Calculated properties

CaPbSe2 (space group I41/amd) by r²SCAN+rVV10 -> heat of formation -1.5 eV atom⁻¹
YSc2Zr (space group R-3m) by PBEsol -> heat of formation 0.1 eV atom⁻¹
Pd2AgHg (space group P4/mmm) by r2SCAN -> heat of formation -0.2 eV atom⁻¹
NiBeAl3 (space group Cmcm) by r2SCAN -> heat of formation -0.3 eV atom⁻¹